Computed values

| compound | case | theory | remark | result |
|---|---|---|---|---|
| a-SiO2 (4.1 OH/nm²) | reaction O-[C3H9Si]* + Mo(MeCp)(CO)2(NO) → O-Mo(CO)2(NO)* + [C3H9Si]MeCp (Mo(MeCp)(CO)2(NO) = dicarbonyl(methylcyclopentadienyl)(nitrosyl)molybdenum) at a full inhibitor layer of (dimethylamino)trimethylsilane (bound by SiMe3(NMe2) + H* → SiC3H9* + C2H7N; 2.8 per nm²), lateral cell area: 1.45 nm² | rev-vdW-DF2//r²SCAN+rVV10 | not checked against measurements; from a constrained structure, not a true saddle; one patch of a glass that a learned potential made; the slab has a lower form | transition-state energy (relative to the separated reactants) 3.73 eV; activation barrier (from the adsorbed state) 4.23 eV |
| bare Mo(110) surface | reaction C4H7O* → C3H7* + CO* at a full inhibitor layer of butanoic acid (bound by nPrCOOH → C4H7O* + O* + ½ H2; 3.9 per nm²), lateral cell area: 1.54 nm² | transition-state theory on r²SCAN+rVV10 | this method missed its lab check on layers' densities and losses; faster ways of decomposing weren't searched; the product can fall back, so it assumes a further step that takes 1 s; the products may lie far above their lowest places; with estimated vibrations | log10 of the net rate per site in s⁻¹, ignoring competing reactions (150 °C) -15.3; log10 of the net rate per site in s⁻¹, ignoring competing reactions (250 °C) -12.4; log10 of the net rate per site in s⁻¹, ignoring competing reactions (350 °C) -10.5 |
| hydroxylated h-La2O3(0001) with 10.0 OH nm⁻² | reaction Ru(tmm)(CO)3 → RuC7H6O3* (in which the surface's O-H bond parts; Ru(tmm)(CO)3 = tricarbonyl(trimethylenemethane)ruthenium) at a full inhibitor layer of aniline (bound by aniline + OH* → C6H6N* + H2O; 3.3 per nm²), less one molecule per cell,, lateral cell area: 1.20 nm² | ωB97M-V//r²SCAN+rVV10 | not checked against measurements; the slab has a lower form; the surface has many forms, and lower ones may exist | transition-state energy (relative to the separated reactants) 0.25 eV; activation barrier (from the adsorbed state) 1.17 eV; shift of the transition-state energy by the inhibitor (inhibited less uninhibited surface, each at its best site) 0.26 eV |
| hydroxylated monoclinic ZrO2(-111), with 4.5 bridging OH per nm², carrying the product of O-H* + Ru(EtCp)(NC4H4) → O-Ru(EtCp)* + pyrrole | reaction Ru(EtCp)* + H2 → RuH* + EtCpH, 1.33 nm² cell | r²SCAN+rVV10 | the precursor's own reaction is doubtful | length of the new Ru-H bond in the product 1.60 Å |
| dimerized (100) face of Si0.5Ge0.5 (2×1 reconstruction, every dimer atom singly H-terminated) | reaction Si-H* + Si3H8 → Si-SiH(SiH3)2* + H2, at a gas pressure of 10 Pa, in a 1.22 nm² simulation cell | transition-state theory on optB88-vdW//r²SCAN+rVV10 | r2SCAN+rVV10 missed its lab check on sticking probabilities; one random arrangement of the alloy; with estimated vibrations | log10 of the rate constant of the reaction from the adsorbed state in s⁻¹ (250 °C) -5.6 |
| bare Ru(0001) surface | reaction TaCl5 → TaCl4* + Cl* at a full inhibitor layer of butanethiol (bound by BuSH → C4H9S* + ½ H2; 5.7 per nm²), at a gas pressure of 10 Pa, in a 1.57 nm² simulation cell | transition-state theory on r²SCAN+rVV10 | not checked against measurements; an unconfirmed saddle; the inhibitors move aside, over an unknown barrier; the product can fall back, so it assumes a further step that takes 1 s; with estimated vibrations | log10 of the net rate per site in s⁻¹, ignoring competing reactions (250 °C) -22.8; log10 of the net rate per site in s⁻¹, ignoring competing reactions (400 °C) -20.8; log10 of the net rate per site in s⁻¹, ignoring competing reactions (550 °C) -19.5 |
| 2×1 reconstruction of Si(100) with one NH2 and one H coadsorbed on each dimer and NH2 at the same end of every dimer in a row | reaction [C4H9S]* + MoCl5 → Cl* + [C4H9S]MoCl4 at a full inhibitor layer of butanethiol (bound by BuSH + NH2* → C4H9S* + NH3; 3.4 per nm²), at a gas pressure of 10 Pa, in a 1.18 nm² simulation cell | transition-state theory on r²SCAN+rVV10 | not checked against measurements; with estimated vibrations | log10 of the net rate per site in s⁻¹, ignoring competing reactions (250 °C) -7.6; log10 of the net rate per site in s⁻¹, ignoring competing reactions (400 °C) -6.4; log10 of the net rate per site in s⁻¹, ignoring competing reactions (550 °C) -5.6 |
| 4H-SiC(0001):H (one Si–H bond per topmost Si) | reaction Ru(PhEt)(Et-chd) → Ru(PhEt)* + Et-chd (Ru(PhEt)(Et-chd) = (1-ethyl-1,4-cyclohexadiene)(ethylbenzene)ruthenium), at a gas pressure of 10 Pa, in a 0.98 nm² simulation cell | transition-state theory on r²SCAN+rVV10 | not checked against measurements; on the hexagonally stacked one of this polytype's two terraces | Arrhenius activation energy of desorption of the gaseous product (250 °C) 0.37 eV; log10 of the prefactor of desorption of the gaseous product in s⁻¹ (250 °C) 16.6; log10 of the rate constant of desorption of the gaseous product in s⁻¹ (250 °C) 13.0 |
| amorphous Si3N4 bearing 4.3 fluorine atoms and 4.3 NH groups per square nanometer | reaction Ru(PhEt)(Et-chd) → Ru(PhEt)* + Et-chd (Ru(PhEt)(Et-chd) = (1-ethyl-1,4-cyclohexadiene)(ethylbenzene)ruthenium), at a gas pressure of 10 Pa, in a 1.16 nm² simulation cell | transition-state theory on optB88-vdW//r²SCAN+rVV10 | r2SCAN+rVV10 missed its lab check on sticking probabilities; a higher saddle may lie on the way; a lower path may exist; an approximate top, which may be no true saddle; crowded by its periodic images; its edge-sharing tetrahedra may be unusually reactive; one patch of a glass that a learned potential made; the slab has a lower form | log10 of the net rate per site in s⁻¹, ignoring competing reactions (150 °C) -10.6; log10 of the net rate per site in s⁻¹, ignoring competing reactions (250 °C) -8.6; log10 of the net rate per site in s⁻¹, ignoring competing reactions (350 °C) -7.3; log10 of the net rate per site in s⁻¹, ignoring competing reactions (450 °C) -6.4 |
| bare TiN(100) | reaction [C6H6N]* + GaCl3 → Cl* + [C6H6N]GaCl2 at a full inhibitor layer of aniline (bound by aniline → C6H6N* + ½ H2; 4.5 per nm²), 1.78 nm² cell, gas at 10 Pa | transition-state theory on r²SCAN+rVV10 | not checked against measurements; an unconfirmed saddle; its electronic state is in doubt; with estimated vibrations | log10 of the net rate per site in s⁻¹, ignoring competing reactions (150 °C) -7.9; log10 of the net rate per site in s⁻¹, ignoring competing reactions (250 °C) -6.5; log10 of the net rate per site in s⁻¹, ignoring competing reactions (350 °C) -5.5 |
| amorphous HfO2 with 6.7 OH per nm² | reaction HfCl4 → HfCl3* + Cl* at a full inhibitor layer of CF3C2H4SH (bound by CF3C2H4SH + OH* → C3H4SF3* + H2O; 3.3 per nm²), 1.19 nm² cell | r²SCAN+rVV10 | not checked against measurements; one patch of a glass that a learned potential made | reaction energy (from the separated reactants to the adsorbed products) -0.67 eV |
| bare Si0.5Ge0.5(100), with buckled dimers (p(2×2)) versus amorphous SiO2 with 4.1 OH per nm² | initial uptake of SiCl4 with no inhibitor, precursor partial pressure 10 Pa | transition-state theory on HSE06-D3(BJ)//r²SCAN+rVV10 (no better than guessing on published processes) | r2SCAN+rVV10 missed its lab check on sticking probabilities; first steps on ideal surfaces, not a film's selectivity; one patch of a glass that a learned potential made; the limits are for a further step that takes 1 s or no time; the reference surface relaxed to a lower form; the slab has a lower form; this approach missed its lab check on selectivity; uptake on bare SiGe is rough | upper limit of log10 of the uptake rate on bare SiGe over that on SiO2 (600 °C) 5.0 |
| W(110), with half a layer of O in threefold hollows (2×1) | bis(ethylcyclopentadienyl)ruthenium adsorbed on a full inhibitor layer of aniline (bound by aniline → C6H6N* + ½ H2; 3.5 per nm²), less one molecule per cell,, 1.70 nm² cell, gas at 10 Pa | transition-state theory on rev-vdW-DF2//r²SCAN+rVV10 | not checked against measurements; with estimated vibrations | log10 of the equilibrium fractional coverage by the intact molecule, ignoring reactions (250 °C) -5.7 |
| amorphous WO3 with 4.1 OH per nm² (a model of tungsten's native oxide), carrying the product of O-H* + Mo(MeCp)(CO)2(NO) → O-Mo(CO)2(NO)* + MeCpH | reaction Mo(CO)2(NO)* + H2 → MoH(CO)2(NO)* + H* (with that H on an atom that held the fragment), at a gas pressure of 10 Pa, in a 1.46 nm² simulation cell | transition-state theory on rev-vdW-DF2//r²SCAN+rVV10 | not checked against measurements; a lower path may exist; includes a rearrangement of the surface; one patch of a glass that a learned potential made; the path was followed in a higher electronic state; the precursor's own reaction is doubtful; the product can fall back, so it assumes a further step that takes 1 s; with estimated vibrations | log10 of the net rate per site in s⁻¹, ignoring competing reactions (150 °C) -19.8; log10 of the net rate per site in s⁻¹, ignoring competing reactions (250 °C) -17.7; log10 of the net rate per site in s⁻¹, ignoring competing reactions (350 °C) -16.3; log10 of the net rate per site in s⁻¹, ignoring competing reactions (450 °C) -15.3 |
| bare Cu(111) surface | reaction [C5H7O2]* + Ru(chd)(CO)3 → [C5H7O2]Ru(chd)(CO)2* + CO (Ru(chd)(CO)3 = tricarbonyl(1,3-cyclohexadiene)ruthenium) at a full inhibitor layer of acetylacetone (enol) (bound by Hacac → C5H7O2* + ½ H2; 2.7 per nm²), less one molecule per cell,, lateral cell area: 1.48 nm² | optB88-vdW//r²SCAN+rVV10 | not checked against measurements | reaction energy (from the separated reactants to the adsorbed products) -0.04 eV; reaction energy (from the separated reactants to the separated products) 0.58 eV |
| hydroxylated wurtzite ZnO(0001), with 5.6 bridging OH per nm² | reaction Ru(dmbd)(CO)3 → Ru(dmbd)(CO)2* + CO (Ru(dmbd)(CO)3 = tricarbonyl(2,3-dimethylbutadiene)ruthenium), 1.08 nm² cell, gas at 10 Pa | transition-state theory on r²SCAN+rVV10 | this method missed its lab check on sticking probabilities; a lower, reacted state exists; the polar slab has an unscreened field | log10 of the net rate per site in s⁻¹, ignoring competing reactions (150 °C) -8.2; log10 of the net rate per site in s⁻¹, ignoring competing reactions (250 °C) -7.0; log10 of the net rate per site in s⁻¹, ignoring competing reactions (350 °C) -6.2; log10 of the net rate per site in s⁻¹, ignoring competing reactions (450 °C) -5.5 |